Calculated properties

AuAl2 [Fm-3m], free-standing 1.07 nm diameter [110] nanowire, 21 atoms per repeat, as Al14Au7, 300 K, current along the wire by PBEsol on rescaled r2SCAN geometries (remark: not checked against measurements; partly reconstructed from the ideal cut) => Sharvin conductance at a Fermi-level offset of -0.2 eV 7.42 G₀, Sharvin conductance at a Fermi-level offset of -0.1 eV 7.20 G₀, Sharvin conductance at a Fermi-level offset of +0.1 eV 7.19 G₀, Sharvin conductance at a Fermi-level offset of +0.2 eV 7.65 G₀
beta-N4Si3, vanadium-on-silicon substitution, charge -2, spin 3/2, about Cs symmetry, nucleus: N with 2 Si at 1.66 Å and 1 V at 2.00 Å, 2.0 Å from the atom with the most spin by PBEsol on HSE06 geometries => isotropic hyperfine parameter A_iso of ¹⁴N -3.92 MHz, axial part b of the ¹⁴N hyperfine interaction (A∥ = a_iso + 2b) -0.08 MHz, ¹⁴N nuclear quadrupole coupling constant 1.11 MHz, N↑ − N↓ in the atom's Voronoi cell 0.054 electrons
alpha-Al2O3, (v_Al + Zn_Al) complex, charge -1, spin 3/2, about C1 symmetry, nucleus: O with 3 Al at 1.82 to 2.01 Å and 1 Zn at 2.13 Å, 5.6 Å from the atom with the most spin by DD-PBE0 on HSE06 geometries (remark: the ground state is unsure) => isotropic hyperfine interaction with the oxygen-17 nucleus -8.81 MHz, axial component of the ¹⁷O hyperfine tensor, (A∥ − A_iso)/2 -5.31 MHz, ¹⁷O quadrupolar coupling constant CQ 2.45 MHz, N↑ − N↓ in the atom's Voronoi cell 0.089 electrons
wurtzite ZnO, clean (10-10) surface, ordered monolayer of the phosphonic acid C11H23O3P (R-PO(OH)2 → RPO3H* + H*, R = undec-10-enyl, H* on a surface anion), grafting density 3.98 molecules/nm², 2 per simulation cell by rev-vdW-DF2 (remark: this kind of calculation missed its lab check; such changes were mostly too negative; a proton has passed between the heads, so the equation gives their average form) => work function shift relative to the uncoated surface, from the vacuum potential step in the absence of band bending 0.09 eV
amorphous 1:3:2 indium-gallium-zinc oxide, Ga atom (bonded to 4 O; 2.84 Å from the defect) at an O vacancy holding one H (charge +1; as H on metal; the missing O was bonded to 2 Ga and 1 Zn; nearest metals Ga at 1.8 Å, Zn at 2.0 Å, Ga at 2.8 Å, Zn at 3.3 Å and Ga at 3.5 Å) by DFT-r2SCAN (remark: such values missed their lab check; a learned potential made the glass; includes a lasting rearrangement of the glass) => quadrupole interaction constant C_Q of the ⁷¹Ga nucleus 22.7 MHz, ηQ 0.33
diffusion of the interstitial C along the coincidence interface of Si-terminated CoSi2(111) with bcc Ta(110), coincidence lattice with 5:8 surface cells, θ = 24.7°, ε(Ta) = 0.5%, -1.5% by DFT-PBEsol (remark: the same calculation in r2SCAN missed its lab check; an idealized interface; the defect probably lies lower away from the interface) => migration barrier along [-101] 1.34 eV, migration barrier along [1-21] 1.34 eV
monoclinic Ga2O3, (O_i + Ge_Ga) complex, charge 0, spin 1/2, on the Ga site with 4 O at a mean 1.84 Å, about C1 symmetry, nucleus: Ga with 4 O at 1.83 to 1.86 Å, 2.64 Å from the atom with the most spin by DFT-HSE06 (remark: this charge is never the stable one; the isotropic part lacks core polarization) => Fermi contact term for ⁶⁹Ga -36.8 MHz, anisotropic part (A∥ − a_iso)/2 of the ⁶⁹Ga hyperfine interaction -0.68 MHz
one H atom on free-standing monolayer 1H-MoS2 with one S vacancy in the upper face by rev-vdW-DF2 on r2SCAN+rVV10 geometries (remark: r2SCAN+rVV10 missed the one such barrier measured; partly strain, at r2SCAN+rVV10's lattice constant) => barrier to pass through the sheet from where it lands, from above 2.03 eV, barrier for passage through the layer for an atom arriving from below, measured from where it lands 0.71 eV, ETS for permeation (relative to the free atom) -0.63 eV, saddle-point energy for passage through the sheet, referenced to ½ H2 1.80 eV, energy relative to an adatom on the pristine sheet, at the transition state for passing through 0.16 eV
Y at Hf's lattice site in an m-HfO2(010) stack between TiN(001) electrodes, excess O 3.7 nm⁻², 2.8 Å from the electrode's outer plane at interface 1, at a site bonded to 6 O, 9.4×10¹³ per cm² by DFT-r2SCAN (remark: one site in one model; not checked against measurements) => formation energy (EF = electrode Fermi level, μ_Y and μ_Hf from hcp Y and hcp Hf) -0.36 eV
(111)-oriented bixbyite-phase Y2O3 with HBr adsorbed on its previously bare surface at an areal density of 3.1 nm⁻², removal of one surface atom as YBr3(g), A = 1.94 nm² per surface cell by rev-vdW-DF2//r2SCAN+rVV10 (remark: not checked against measurements; a rebuilt layer, which a real surface needn't reach; an upper bound) => lowest removal energy found among the sites, with any ligands supplied by the surface 7.15 eV
single Os atom adsorbed on Mo(110) by r2SCAN+rVV10 (remark: this method missed its lab check on metal adatoms) => adatom adsorption energy, E_ads = E(slab+atom) − E(slab) − E(atom) -7.424 eV
Al(C2H5)I* → Al(C2H5)* + I*, Al/Cu-terminated η2-CuAl(001), axes b < c < a by optB88-vdW//rev-vdW-DF2 (remark: this method puts whole depositions too far uphill) => ΔrE for separately adsorbed species -0.09 eV
bare buckled-dimer Ge(100)-p(2×2) surface, band of the N-C stretch of CH2 bonded to C and N (2 modes per cell) at the reacting site after the step Hf(NEtMe)4 → Hf(NEtMe)3* + NEtMe*, A_cell = 1.3 nm² by r2SCAN+rVV10 (remark: not checked against measurements; the product may have lower forms) => absolute IR intensity A per cell (E-field perpendicular to the surface) 5.4 km/mol
pristine Cu(111), surface Cu atom (bonded to 9 Cu, and to N of the adsorbate; 0.3 Å above the adsorbate-free surface's top heavy atom; one of 2 alike) beside intact adsorbed Zr(NEtMe)4, 0.67 nm⁻² coverage by r2SCAN on r2SCAN+rVV10 geometries => ground-state partial charge on Cu from Bader analysis 0.07 e, Bader charge on core-ionised Cu, counting the hole's positive charge 0.56 e
O-deficient, Y-doped monoclinic HfO2 (P21/c), 6.25% of cation sites holding Y and 1.56% of O sites empty for charge neutrality, on a (001) polar-phase template at +1% epitaxial strain, in its own energetically favored orientation, one Hf30Y2O63 quasirandom configuration by DFT-r2SCAN (remark: not checked against measurements) => total energy difference with respect to the Pca2_1 ferroelectric film -44.7 meV per formula unit
wurtzite GaN [P63mc], Cd on Ga's site next to Mn on Ga's site, charge 0, spin 3/2, about Cs symmetry, nucleus: Ga with 4 N at 1.93 to 1.96 Å, 3.21 Å from the atom with the most spin, mean of 2 alike by r2SCAN on HSE06 geometries => ⁶⁹Ga quadrupole coupling constant 13.2 MHz, N↑ − N↓ in the atom's Voronoi cell 0.014 electrons
amorphous indium gallium oxide with an atomic In:Ga ratio of 2:1, In atom (bonded to 5 O; 3.61 Å from the defect) at an O vacancy (charge 0; the missing O was bonded to 1 In and 2 Ga; nearest metals In at 1.8 Å, Ga at 1.8 Å, Ga at 2.7 Å, Ga at 3.0 Å and In at 3.6 Å) by HSE06 on r2SCAN geometries (remark: such values missed their lab check, which had only other elements; a learned potential made the glass; the structure isn't a minimum in HSE06; it may ionize in a larger cell) => ¹¹⁵In NQCC (C_Q) -339 MHz
Ru at the Σ3 (111)[1-10] symmetric tilt grain boundary in bcc W, most stable interstitial site, one solute atom per 0.70 nm² by DFT-r2SCAN (remark: this method missed its lab check) => impurity segregation energy with respect to the substitutional position in bulk W (negative = attractive) -0.79 eV
InGaZnO4 (amorphous), In atom (bonded to 6 O; 3.58 Å from the defect) at an O vacancy with one H 2.1 Å away (charge -1; as H on metal; the missing O was bonded to 1 Ga and 2 Zn; the metals nearest to the vacant site are Zn at 1.4 Å, Ga at 1.6 Å, Zn at 2.8 Å, Zn at 3.4 Å and Zn at 3.6 Å) by DFT-r2SCAN (remark: not checked against measurements; a learned potential made the glass; metals trap two of the electrons, and in HSE06 such forms are almost never as stable as charge +1; without the cell's charged background, about 0.2 eV higher per unit of positive charge; with the core hole its sign may differ) => initial-state chemical shift of the In 1s binding energy from its mean in the defect-free film -0.22 eV, In 1s binding energy shift in the initial-state approximation, relative to the same atom without the defect -0.04 eV
amorphous indium zinc oxide with an atomic In:Zn ratio of 1:1, O atom (neighbours Zn at 1.95 Å (which has 4 O), Zn at 1.97 Å (4 O), In at 2.09 Å (6 O), In at 2.47 Å (5 O); 2.95 Å from the defect) at an O vacancy holding one H (charge +1; as H on metal; the missing O was bonded to 1 In and 2 Zn; nearest metals Zn at 1.7 Å, Zn at 1.9 Å, In at 2.2 Å, Zn at 3.3 Å and Zn at 3.5 Å) by LAK on r2SCAN geometries (remark: such values missed their lab check; a learned potential made the glass; the sign means little, as η is near 1) => NQCC C_Q for ¹⁷O 2.18 MHz, ηQ 0.72
amorphous In-Ga-Zn oxide (In:Ga:Zn = 3:1:1), O atom (bonded to 3 In and 1 Ga; 2.73 Å from the defect) (the lower in coupling of 2 such) at an O vacancy (charge +2; the missing O was bonded to 4 In; nearest metals In at 2.2 Å, In at 2.6 Å, In at 2.7 Å, In at 3.1 Å and In at 3.6 Å) by HSE06 on r2SCAN geometries (remark: such values missed their lab check; a learned potential made the glass) => NQCC C_Q for ¹⁷O -2.85 MHz
O3 adsorbed on As-S dimer-terminated GaAs(100)-(2×2), coverage 0.78 × 10¹⁴ cm⁻², molecular state by HSE06-D3//r2SCAN+rVV10 (remark: not checked against measurements; at best metastable, as a reacted form is lower in r2SCAN+rVV10) => adsorption energy, defined as E(adsorbate/surface) − E(surface) − E(free adsorbate) -1.61 eV
gas-phase conversion of WO2Cl2 to WO2(SiCl3)Cl via silylation by Si2Cl6 with release of SiCl4 by ωB97M-V//ωB97X-D3(BJ) (remark: not checked against measurements) => Δ‡H at 298 K (singlet PES, referenced to separated reactants) 229.4 kJ mol⁻¹
monolayer MoS2, with one top S in 16 missing, reaction TiCl4 → TiCl3* + Cl* (dissociative adsorption), lateral cell area of 1.40 nm² by transition-state theory on rev-vdW-DF2//r2SCAN+rVV10 (remark: r2SCAN+rVV10 missed its lab check on barriers; a spin crossing wasn't calculated; its electronic state is in doubt; the saddle may be that of another motion) => log10 of the gas-surface reaction rate in s⁻¹ per free site at a reactant gas pressure of 1 Torr and 100 °C -6.4, log10 of the gas-surface reaction rate in s⁻¹ per free site at a reactant gas pressure of 1 Torr and 200 °C -4.9, log10 of the gas-surface reaction rate in s⁻¹ per free site at a reactant gas pressure of 1 Torr and 300 °C -3.9, log10 of the gas-surface reaction rate in s⁻¹ per free site at a reactant gas pressure of 1 Torr and 400 °C -3.2, common logarithm of the rate constant in s⁻¹ for the adsorbed reactant to cross the barrier at 100 °C -0.6, common logarithm of the rate constant in s⁻¹ for the adsorbed reactant to cross the barrier at 200 °C 1.9